Q: What does PET-OMat-S+D3(BJ) (machine-learned potential) give for monoclinic C12H8AuN5O3 [C2] (biaxially strained by +1.5% in the (001) plane)?
A: The E_strained − E_unstrained is 0.470 meV per atom and the ⟨σ_∥⟩ (tension positive) is 0.413 GPa.

Q: What does PET-MAD-S 1.6 (machine-learned potential) give for orthorhombic Sc4S3 [Cmmm] (shear strain of +2.25% between the [010] and [100] directions)?
A: The E_strained − E_unstrained is 1.553 meV per atom and the tangential stress is 1.137 GPa.

Task: estimate the EAM (force field) result for bcc Fe [Im-3m] (-2.4% uniaxial strain along [111]).
Answer: E_strained − E_unstrained 6.040 meV per atom and stress along the uniaxial loading direction (positive for tension) -6.867 GPa

Q: What does EAM (force field) give for CoNi4Ag3 [P4mm] (+3% biaxial strain in the (100) plane, other dimensions held)?
A: The E_strained − E_unstrained is 18.47 meV per atom and the ⟨σ_∥⟩ (tension positive) is 6.736 GPa.